PBE0-D3(BJ)/SMD//B3LYP-D4 predicts that Si(OH)2F–OSi(OH)3 + H3O⁺(aq) (Si–O acid hydrolysis, SiO2 cluster model) (with 1 more explicit water and 1 M etchant, adduct-forming associative path) (remark: this method missed its lab check; with so few waters the separated reactants lie too high, so the etchant seems too reactive) has a G_rel of the reactant complex (RC) at 25 °C, with the infinitely separated reactants set to zero of 23.6 kJ mol⁻¹, a free energy of the Si–O bond-forming transition state TS1 relative to the isolated reactants at 25 °C of 63.8 kJ mol⁻¹, a Gibbs free energy at 25 °C of adduct intermediate Int1 referenced to the infinitely separated reactants of 62.2 kJ mol⁻¹, a G(TS2) − G(separated reactants) for H transfer at 25 °C of 90.5 kJ mol⁻¹, a Gibbs energy ΔG of the 2nd intermediate (addition complex) relative to the infinitely separated reactants at 25 °C of 90.5 kJ mol⁻¹ and a ΔG(TS3, H transfer) vs. separated reactants at 25 °C of 90.4 kJ mol⁻¹.
LAK with a full core hole on r2SCAN geometries gives an O atom (neighbours Ga at 1.94 Å (which has 4 O), In at 2.13 Å (5 O), In at 2.17 Å (4 O), In at 2.24 Å (6 O)) in amorphous In-Ga-Zn oxide (In:Ga:Zn = 3:2:1) (defect-free, quenched sample 2, 1 eV broadening, energy scale calibrated to ZnO's measured peak) (remark: not checked against measurements; a learned potential made the glass) an absolute height of the 1st of 3 peaks in the oxygen K-edge absorption spectrum of 0.91 Mb, an O K-edge XAS intensity at the top of peak 2 of 3 (as a cross section) of 1.23 Mb and an O K-edge XAS peak height (absolute cross section, 3rd of 3 peaks) of 0.36 Mb.
BEEF-vdW on rev-vdW-DF2 geometries predicts that an ordered monolayer of the thiol C11H24S (R-SH → RS* + ½ H2, R = undecyl) on unmodified tantalum (110) (surface density 5.21 molecules per nm², 2 in each cell) (remark: not checked against measurements) has a grafting energy per molecule from the vapour onto the ungrafted surface (favourable when negative) of -2.85 eV and a bare-surface work function Φ0 of 5.01 eV.
r²SCAN predicts that an O atom (bonded to 1 In and 2 Ga; 3.21 Å from the defect) at interstitial H (charge -1; as a hydroxyl; nearest metals Ga at 2.6 Å, In at 2.7 Å, In at 2.7 Å, Zn at 2.8 Å and Zn at 2.8 Å) in In-Ga-Zn oxide (amorphous, 3:1:2 metal atomic ratio) (remark: such values missed their lab check; a learned potential made the glass; metals trap two of the electrons, and in HSE06 such forms are almost never as stable as charge +1; includes a lasting rearrangement of the glass) has a ¹⁷O quadrupolar coupling constant C_Q of 5.51 MHz and a quadrupolar asymmetry parameter ηQ of 0.38.
HISS gives C on O's site next to interstitial Li in α-quartz SiO2 (space group P3221) (net spin 0 μB at charge +3 and 1 μB at charge +2) (remark: the same atoms are lower as another defect; one charge is never the lowest (negative U); the pair isn't bound at some charges; an unsure charge correction) a mass-weighted atomic displacement between the relaxed +3 and +2 charge states of 1.61 amu^½ Å and a peak atomic displacement for the +3/+2 charge-state pair of 0.13 Å.
r²SCAN predicts that an O atom (bonded to 3 Ga; 3.88 Å from the defect) at interstitial H (charge +1; as a hydroxyl; nearest metals Ga at 2.5 Å, Zn at 2.6 Å, Ga at 3.2 Å, Zn at 3.3 Å and Ga at 3.3 Å) in a-GaZnO (Ga:Zn = 2:1) (remark: such values missed their lab check; a learned potential made the glass; includes a lasting rearrangement of the glass) has a ¹⁷O quadrupolar coupling constant C_Q of 5.85 MHz and a quadrupolar asymmetry parameter ηQ of 0.35.
rev-vdW-DF2 predicts that the reaction Al(C2H5)3* → Al(C2H5)2* + C2H5* on Al-terminated γ-TiAl(110) precovered with 3.7 N(CH3)2 per nm² (periodic surface cell of 1.37 square nanometres) (remark: this method missed its lab check on clean surfaces' barriers; it may split as it lands; the barrier may be far too high, as the path may not begin at the reactant's lowest pose; the layer rearranges into a higher form than its reference, and a lower one may exist; getting through the layer probably has a higher barrier) has an activation energy from the adsorbed reactant of 0.78 eV.
ωB97M-V//r2SCAN+rVV10 predicts that the reaction MnBr2* → Mn vacancy + MnBr2(g) at a top Mn atom (originally bonded to 5 Cl) on MnCl2(10-14) slab (in-plane supercell area: 1.58 nm2) (remark: not checked against measurements) has an energy to desorb the etch product of 3.08 eV.
RPBE//rev-vdW-DF2 gives the reaction Si2H6* → SiH3SiH2* + H* on Rh(211) precovered with 1.7 hfac per nm² (1.78 nm² cell, hfac: hexafluoroacetylacetonate) (remark: the layer has a lower arrangement that the search missed; the search may have missed a lower arrangement of the layer; the saddle is mainly another motion than the bond's breaking) a transition-state energy relative to the gas-phase reactant of 1.09 eV.
r2SCAN+rVV10 predicts that the band of the Ta-Cl stretch of Cl bonded to Mo and Ta (mixed with the symmetric Mo-Cl stretch of Cl bonded to three Mo; one mode per cell) at the reacting site after the step TaCl5 → TaCl4* + Cl* on Mo(110) (clean) (slab model with a cell area of 1.1 nm²) (remark: such values missed their lab check in r2SCAN+rVV10; the product may have lower forms) has a harmonic frequency of 302 cm-1.
ωB97M-V/SMD//B3LYP-D4 predicts that the aqueous reaction S(O)2(OH)(OOH) + SiH(SiH3)(OSiH3)2 → H2SO4 + Si(OH)(SiH3)(OSiH3)2 (undissociated molecules at 1 mol/L in pure water, no explicit solvent) (remark: checked against only a few measurements) has a ΔG of reaction (25 °C) of -471.4 kJ mol⁻¹ and an electronic reaction energy of -479.8 kJ mol⁻¹.
HSE06 ΔSCF gives an Al atom (bonded to 5 O at 1.86 to 2.02 Å; 2.9 Å from the defect's centre; 4.3 Å into the amorphous Al2O3 from the interface at the C face (000-1) of 4H-SiC) at an O vacancy (charge +2; 5.3 Å into the amorphous Al2O3 from the interface at the C face (000-1) of 4H-SiC) in a stack of Al2O3/4H-SiC(0001) interface (remark: atoms' shifts narrowly missed their lab check; one small model of the interface; includes a wider rearrangement of the stack; the frozen core made Al's shifts 12% off in test molecules) an Al 2p core-level shift relative to the same atom in the defect-free structure of 1.28 eV.
HSE06-D3(BJ)//r2SCAN+rVV10 with a ωB97M-V cluster correction predicts that the reaction Si-H* + Al(acac)3 → Si-Al(acac)2* + Hacac (ligand exchange on a hydrogen-ended surface) on Si(100)-2×1 fully terminated by H–Si–Si–H dimers (computational cell spanning 1.18 nm^2) (remark: not checked against measurements) has an initial-state adsorption energy ΔE_ads (negative if energetically favourable) of -0.83 eV, a reaction energy with reactants and products at infinite separation of 1.26 eV and a reaction energy ΔEr before product desorption, referenced to the separated reactants of 1.30 eV.
harmonic transition-state theory on r2SCAN+rVV10//rev-vdW-DF2 gives Si3H8* → SiH3SiH2SiH2* + H* on the Ni-terminated (100) surface of δ-Ni2Si (b < a < c setting) with 2.9 CH2CHCH2/nm² preadsorbed (periodic surface cell of 1.05 square nanometres) (remark: the same calculation in rev-vdW-DF2 missed its lab check on clean surfaces' barriers; the layer rearranges into a higher form than its reference, and a lower one may exist) a decadic logarithm of the reactive sticking coefficient at 300 °C in the absence of blocking by the layer of 0.0.
HSE06 gives an Os-for-Al substitution in sapphire (Al2O3) (charge +3, spin 1, about C1 symmetry, nucleus: O with 1 Os at 1.84 Å and 3 Al at 1.94 to 2.19 Å, 1.84 Å from the atom with the most spin) a ¹⁷O A-tensor eigenvalue of smallest magnitude of 6.04 MHz, an intermediate-magnitude principal value of the ¹⁷O hyperfine tensor of 7.62 MHz, an oxygen-17 hyperfine interaction tensor eigenvalue farthest from zero of -25.1 MHz and a core contribution to the ¹⁷O Fermi contact term of 7.57 MHz.
PBEsol + harmonic transition-state theory on rescaled r2SCAN geometries and vibrations gives an added sulfur atom in amorphous Ta2N (average over simulation cells, without tunneling correction) (remark: not checked against measurements; a most stable site has a host atom moved to another place, and a lower one may have been missed; an unconverged hop may be higher; mostly host atoms move at a saddle, so the prefactor is poor; for H in metallic glasses such barriers are mostly above the measured ones; a learned potential made the glass; may be off by several orders of magnitude) a lg(D/(m²·s⁻¹)) at 25 °C of -70.4, a lg(D/(m²·s⁻¹)) at 100 °C of -57.6 and a lg(D/(m²·s⁻¹)) at 400 °C of -35.0.
r²SCAN predicts that an In atom (bonded to 4 O; to 5 O without the defect; 2.09 Å from the defect) at an O vacancy (charge +2; the missing O was bonded to 1 In, 1 Ga and 1 Zn; nearest metals In at 2.1 Å, Zn at 2.3 Å, Ga at 2.6 Å, Ga at 3.7 Å and Ga at 3.9 Å) in amorphous In-Ga-Zn oxide (In:Ga:Zn = 1:2:1) (remark: not checked against measurements; a learned potential made the glass; without the cell's charged background, about 0.2 eV higher per unit of positive charge; with the core hole its sign may differ) has an initial-state In 1s core-level shift (CLS) from the mean In binding energy in the defect-free film of 0.37 eV and an initial-state chemical shift of the In 1s XPS binding energy from the same atom's defect-free value of 0.28 eV.
PBEsol ΔSCF on r2SCAN+rVV10 geometries predicts that a Se atom (in HSe; bonded to H, and to Zr of the surface; accepting 2 H bonds from O) of reacted H2Se (split into HSe (on Zr) and H (on O)) on hydroxylated monoclinic ZrO2(-111), with 4.5 bridging OH per nm² (coverage 0.75 per nm²) (remark: not checked against measurements; other products may be lower) has a Se 3d5/2 binding energy shift relative to Se bonded to 2 H in gas-phase H2Se of -3.54 eV.
r²SCAN gives the complex formed by an O-site vacancy and the H interstitial in bixbyite Sc2O3 (charge -1, atom: Sc with 1 H at 1.99 Å and 5 O at 2.08 to 2.26 Å, 2.0 Å from the defect) (remark: leaves out electrons in basins with no nucleus) a Sc Bader charge q (ground state) of 1.86 e and a Δq_Bader(Sc) relative to the pristine bulk of -0.21 e.
r2SCAN+rVV10 gives the ligand transfer F* + SiBr4 → Br* + SiFBr3, which hands Br to a top Al atom (originally bonded to 4 F and 2 O) on amorphous AlOF (1.39 nm² cell) (remark: not checked against measurements; one site of one small amorphous model; the starting site has a lower form) an initial-state adsorption energy E_ads (negative values indicate binding) of -0.66 eV, a ΔE (separated reactants → separated products) of -0.19 eV and a ΔE from separated reactants to adsorbed products, prior to desorption of -0.06 eV.
HISS predicts that C on Si's site with added H near the interface of pseudomorphic Si0.75Ge0.25 on Si(001) (3.4 Å into the Si0.75Ge0.25 from interface 1) (remark: one site in one model; not checked against measurements) has an energy of reaction for passivation, with the atomic chemical potential fixed by H2 molecules and EF at the centre of the Si0.75Ge0.25 band gap (negative if energy is released) of 0.45 eV.
ωB97M-V/SMD//B3LYP-D4 predicts that the TiF3-NH2 + HF2⁻ reaction in water (Ti–N cleavage, cluster model of an oxidized Ti nitride surface) (with 3 more explicit water molecules and 1 mol dm⁻³ etchant, entering group attaches to the metal first, not the most favourable route found) (remark: this method missed its lab check; the metal has fewer neighbors than in many solids, so may react far more easily than its film; the metal may hold too few waters; ωB97M-V's barriers on metals are below measured ones) has a ΔG‡(25 °C, largest rise from reactants or any earlier minimum) of 59.1 kJ mol⁻¹.
LAK ΔSCF on r2SCAN geometries predicts that a Ga atom (neighbours O at 1.87, 1.96, 1.97 and 2.00 Å; H at 1.70 Å; nearest metal Ga at 3.04 Å; 1.7 Å from the defect) at an O vacancy holding one H (charge -1; as H on metal; the missing O was bonded to 3 In and 1 Ga; nearest metals Ga at 1.8 Å, In at 2.2 Å, In at 2.4 Å, In at 2.7 Å and Ga at 2.8 Å) in a-InGaO (In:Ga = 1:2) (remark: not checked against measurements; a learned potential made the glass; metals trap two of the electrons, and in HSE06 such forms are almost never as stable as charge +1; includes a lasting rearrangement of the glass; without the cell's charged background, about 0.2 eV higher per unit of positive charge) has a ΔEB(Ga 2p) with respect to the pristine-film Ga average of 0.36 eV.
B3LYP-D4/C-PCM with no outer waters gives the [Sn(C2HO4)(H2O)3]⁺ cation in water (roughly square pyramidal, singlet, ligand bound by 2 carboxyl O, protonated at carboxyl O; ligand, in any protonation state: oxalate) a length of the O–H bond to the most positive H atom of 0.983 Å, a zero-point vibrational energy of 286.1 kJ mol⁻¹ and a co-ordination number of the tin centre of 5.
HSE06 gives the complex formed by a Ga-on-Zn antisite and an In-site vacancy in InGaZnO4 (space group P2/m) (cation-ordered model, 6-fold O-coordinated In site, mean neighbour distance 2.19 Å, spin moment 1 μB at charge -1 and 0 μB at charge -2) (remark: from an extrapolated curve; such values missed their lab check) a relaxation energy in charge state -1, from the equilibrium geometry of charge state -2 of 1.04 eV and a Huang–Rhys factor S for relaxation in charge state -1 from the geometry of charge state -2 of 32.
r²SCAN predicts that one excess Ni atom in organosilicate low-k dielectric (SiCOH) with 1/4 of bridges as CH2 (total cell charge 0, mean over cells of the lowest-energy site) (remark: the glass is a bond-switching model) has a net Bader charge of Ni of 0.34 e and a M_tot of 0.0 μB.
r²SCAN gives a Ga atom (with a share of the trapped electrons; neighbours O at 1.90, 1.92 and 1.93 Å; nearest metal Ga at 2.42 Å; 1.56 Å from the defect) at an O vacancy with one H 2.1 Å away (charge -1; as H on metal; the missing O was bonded to 3 Ga; the metals nearest to the vacant site are Ga at 1.4 Å, Ga at 1.6 Å, Ga at 2.2 Å, Ga at 3.2 Å and Ga at 3.6 Å) in amorphous Ga2O3 (remark: a learned potential made the glass; metals trap two of the electrons) a gain ΔNs in sphere-integrated s-state occupation, referenced to the same atom in the defect-free system of 0.11.
r²SCAN predicts that an In atom (bonded to 6 O at 2.07 to 2.37 Å) in amorphous In-Zn oxide (In:Zn = 2:1) (defect-free, quenched sample 6) (remark: such values missed their lab check, which had only other elements; a learned potential made the glass) has a ¹¹⁵In nuclear quadrupole coupling constant (C_Q) of -260 MHz and a quadrupolar asymmetry parameter ηQ of 0.71.
RPBE gives a Ge dangling bond (backed by three Ge) near the interface of GeO2 on Ge(110) (0.9 Å into the Ge from interface 1, total charge 0, reaction: Ge• + H2 → Ge-H + H) (remark: one path at one site in one model; the released atom ends up bonded, not free; may include a change elsewhere in the stack; not checked against measurements) a forward reaction barrier of 0.72 eV, an activation energy for the reverse reaction, Ea,r of 0.37 eV and an energy difference between final and initial states, E_f − Ei of 0.35 eV.
HSE06 ΔSCF predicts that a C atom (bonded to 1 F at 1.39 Å and 3 C at 1.55 to 1.64 Å; bonded to the added F; 1.0 Å into the 4H-SiC from the interface at the Si face (0001) of 4H-SiC) at a regular C-C bond with added 2 F (charge 0; 0.4 Å into the 4H-SiC from the interface at the Si face (0001) of 4H-SiC) in a stack of model 4 of SiO2 on polar 4H-SiC surfaces (remark: atoms' shifts narrowly missed their lab check; one small model of the interface; a bond of the stack has broken; the named bond stays whole, and another breaks) has a shift in the carbon 1s core-electron binding energy from its mean inside the pristine 4H-SiC of 4.65 eV.
r²SCAN predicts that ZnTe (space group F-43m) doped with 2.8×10²⁰ cm⁻³ Cl occupying 1.56% of the Te sublattice (charge-neutral periodic doping, cell fixed to the undoped r2SCAN+rVV10 lattice, dopant site symmetry -43m) (remark: not checked against measurements) has a mean bond distance between the chlorine atom and its first neighbours of 2.630 Å, a displacement Δr of Cl relative to the host lattice site of 0.00 Å and a mean undoped-host bond length at the substitution site of 2.633 Å.
DD-r2SCAN gives a vanadium-for-Y substitution in bixbyite Y2O3 (Y site surrounded by 6 O atoms averaging 2.28 Å away, m_tot(q = +2) = 0 μB, m_tot(q = +1) = 1 μB) (remark: such barriers missed their lab check, and real ones can be far lower) a classical electron-capture energy barrier from the crossing of the configuration-coordinate curves, initial charge +2 of 1.64 eV and a Marcus barrier for electron capture in charge state +2 of 1.62 eV.